DFT results

At the r²SCAN+rVV10 level, the etch step (*O)3SiF + HF(g) + H2O(g) → (*O)2SiF2 + *OH + H2O(g) (HF breaking the Si-O back bond, with H2O as the proton's relay) on hydroxylated α-cristobalite SiO2(101) surface with a single-silanol density of 4.9 OH/nm² (1.63 nm² supercell) (remark: not checked against measurements; a better way to the gas may need less) shows a desorption energy (E_des) of the gas-phase product of 0.56 eV. At the RPBE//r²SCAN+rVV10 level, the reaction GeH4(g) + Cl* → H* + GeH3Cl(g) (exchange with a surface group; the two bonds swap partners) at a surface Si atom on Cl-covered Si(001)-2×1, strained by −3.0% in its plane (2.22 nm² cell) (remark: not checked against measurements; includes a rearrangement after desorption) shows an E_des of the gaseous product of -1.29 eV.